Simulation summary

Q: What does r2SCAN give for Heusler ScNi2Sn (Fm-3m)?
A: The B0 is 142 GPa.

Q: What does r2SCAN give for Ti2CoCu (No. 123)?
A: The B0 is 150 GPa.

Q: What does r2SCAN give for Cu2InAlS4 (I-42m)?
A: The B0 is 82 GPa.

Task: estimate the r2SCAN result for HfRh7As2 (I4/mmm).
Answer: B0 220 GPa

Q: What does r2SCAN give for Ce4Rh12Si (No. 229)?
A: The B0 is 184 GPa.

Q: What does r2SCAN+rVV10 give for Ca2SiSe4 (No. 62)?
A: The B0 is 40 GPa.

Task: estimate the r2SCAN result for YSc2Zn (No. 71).
Answer: B0 60 GPa

Q: What does r2SCAN give for Sc4IrPd2Ag (No. 166)?
A: The B0 is 121 GPa.

Q: What does r2SCAN give for YAg6Al6 (No. 71)?
A: The B0 is 99 GPa.

Q: What does r2SCAN give for Er3GaS6 (No. 36)?
A: The B0 is 73 GPa.

Q: What does r2SCAN give for La4Si3 (No. 220)?
A: The B0 is 52 GPa.

Task: estimate the r2SCAN result for PbU2S5 (No. 14).
Answer: B0 52 GPa

Task: estimate the r2SCAN result for ScHfN (No. 156).
Answer: B0 139 GPa

Q: What does r2SCAN+rVV10 give for CrPTeS3 (No. 12)?
A: The B0 is 27 GPa.

Q: What does r2SCAN give for Mg6PtGa2 (No. 189)?
A: The B0 is 57 GPa.

Task: estimate the r2SCAN result for V4O5(AsO4)2 (P1).
Answer: B0 110 GPa